Compound  Space group  System  Method  Result
zinc-blende ZnS  F-43m  Sb on S's site  DD-RSH-CAM  nearest-neighbour distance dNN of Sb (neighbour: S), charge +3 2.55 Å; off-center distance of the Sb dopant, charge state +3 1.21 Å; nearest-neighbour distance dNN of Sb (neighbour: Zn), charge +1 2.57 Å; off-center distance of the Sb dopant, charge state +1 0.04 Å; nearest-neighbour distance dNN of Sb (neighbour: Zn), charge 0 2.50 Å; off-center distance of the Sb dopant, charge state 0 0.05 Å
2H-MoS2  P63/mmc  Sb on Mo's site  hybrid DFT (HSE06)  nearest-neighbour distance dNN of Sb (neighbour: S), charge 0 2.47 Å; off-center distance of the Sb dopant, charge state 0 0.09 Å; nearest-neighbour distance dNN of Sb (neighbour: S), charge -1 2.47 Å; off-center distance of the Sb dopant, charge state -1 0.06 Å